crystal	space group	system	method	remark	result
magnesium lanthanum nickel antimonide MgLa2Ni4Sb3	P-4m2	-	LDA	-	electronic density of states near the Fermi level (within about 0.4 eV) 0.592 states/eV per atom
potassium tantalum oxide KTaO3	C2/m	neutral O-site vacancy (V_O) (site 2 of 3), supercell size: 30 atoms	PBEsol	doubtful: differences from other cells or methods may come from unequal k-meshes, smearings or other settings	largest on-site spin moment 0.375 Bohr magnetons